We ran detailed balance with unit sticking on rev-vdW-DF2 on SiCl3I adsorbed on Si-terminated MnP-type RhSi(011) (axes b < a < c) (remark: this method missed its lab check on binding energies) and found that its log10 of the desorption rate constant in s⁻¹ (200 °C) is 10.1, its log10 of the desorption rate constant in s⁻¹ (300 °C) is 11.1 and its log10 of the desorption rate constant in s⁻¹ (400 °C) is 11.8.
When the BH₂N(CH₃)₂/Mo(110) adsorption system is calculated with detailed balance with unit sticking on RPBE//rev-vdW-DF2 (remark: the same calculation in rev-vdW-DF2 missed its lab check on binding energies), the log10 of the desorption rate constant in s⁻¹ (200 °C) is 3.9, the log10 of the desorption rate constant in s⁻¹ (300 °C) is 6.4 and the log10 of the desorption rate constant in s⁻¹ (400 °C) is 8.1.
When MoOCl₄ on Si-terminated tetragonal MoSi₂(112) is calculated with detailed balance with unit sticking on RPBE//rev-vdW-DF2 (remark: the same calculation in rev-vdW-DF2 missed its lab check on binding energies; the surface itself rearranges), the log10 of the desorption rate constant in s⁻¹ (200 °C) is 1.5, the log10 of the desorption rate constant in s⁻¹ (300 °C) is 4.2 and the log10 of the desorption rate constant in s⁻¹ (400 °C) is 6.0.
When the PF₃/Ru(0001) adsorption system is calculated with detailed balance with unit sticking on r²SCAN+rVV10//rev-vdW-DF2 (remark: the same calculation in rev-vdW-DF2 missed its lab check on binding energies), the log10 of the desorption rate constant in s⁻¹ (200 °C) is -6.4, the log10 of the desorption rate constant in s⁻¹ (300 °C) is -2.5 and the log10 of the desorption rate constant in s⁻¹ (400 °C) is 0.3.